Simulation summary

rhombohedral La-Y compound LaY (space group R3m), biaxial ε_∥ = -1.5%, (0001) plane; DFT-r2SCAN; density of states within about 0.2 eV of the Fermi energy 1.418 states/eV per atom; strain-induced change in total energy 4.005 meV per atom; half-trace of the in-plane stress tensor (compression negative) -1.222 GPa
hexagonal VSSe (space group P-6m2), using the NbSSe cell parameters; PBE+D3(BJ); nearest-neighbor distance averaged over all atoms 2.454 angstrom; ⟨d_NN⟩ (V site, 6-fold coordination) 2.454 angstrom